clean ruthenium (0001) surface, HfCl4 adsorbed on a full inhibitor layer of acetylacetone (enol) (bound by Hacac → C5H7O2* + ½ H2; 2.5 per nm²), A = 1.57 nm² per cell / transition-state theory on r²SCAN+rVV10 (remark: not checked against measurements; with estimated vibrations) / Arrhenius E$_a$ for molecular desorption at 250 °C: 1.27 eV / log10 of the frequency factor for molecular desorption in s⁻¹ at 250 °C: 17.6 / lg(k$_{des}$/s⁻¹), molecular desorption, T = 150 °C: 2.5 / lg(k$_{des}$/s⁻¹), molecular desorption, T = 250 °C: 5.4 / lg(k$_{des}$/s⁻¹), molecular desorption, T = 350 °C: 7.3
amorphous SiO2 with 4.1 OH per nm², tricarbonyl(trimethylenemethane)ruthenium adsorbed, 1.45 nm² cell / transition-state theory on optB88-vdW//r²SCAN+rVV10 (remark: not checked against measurements; one patch of a glass that a learned potential made; the reference surface relaxed to a lower form; the slab has a lower form) / Arrhenius E$_a$ for molecular desorption at 250 °C: 0.95 eV / lg(k$_{des}$/s⁻¹), molecular desorption, T = 150 °C: 6.3 / lg(k$_{des}$/s⁻¹), molecular desorption, T = 250 °C: 8.5 / lg(k$_{des}$/s⁻¹), molecular desorption, T = 350 °C: 9.9 / lg(k$_{des}$/s⁻¹), molecular desorption, T = 450 °C: 11.0
TiN(100) (clean surface), trimethoxy(propyl)silane adsorbed, A = 1.16 nm² per cell / transition-state theory on rev-vdW-DF2//r²SCAN+rVV10 (remark: not checked against measurements; crowded by its periodic images) / Arrhenius E$_a$ for molecular desorption at 250 °C: 1.84 eV / lg(k$_{des}$/s⁻¹), molecular desorption, T = 150 °C: 0.5 / lg(k$_{des}$/s⁻¹), molecular desorption, T = 250 °C: 4.7 / lg(k$_{des}$/s⁻¹), molecular desorption, T = 350 °C: 7.6 / lg(k$_{des}$/s⁻¹), molecular desorption, T = 450 °C: 9.6
amorphous HfO$_2$ film surface with an areal OH density of 6.7/nm², tricarbonyl(trimethylenemethane)ruthenium adsorbed on a full inhibitor layer of trimethoxy(propyl)silane (bound by Si(nPr)(OMe)3 + H* → SiC5H13O2* + CH4O; 2.5 per nm²), less one molecule per cell,, A = 1.19 nm² per cell / transition-state theory on rev-vdW-DF2//r²SCAN+rVV10 (remark: not checked against measurements; one patch of a glass that a learned potential made; with estimated vibrations) / Arrhenius E$_a$ for molecular desorption at 250 °C: 0.49 eV / lg(k$_{des}$/s⁻¹), molecular desorption, T = 150 °C: 11.7 / lg(k$_{des}$/s⁻¹), molecular desorption, T = 250 °C: 12.8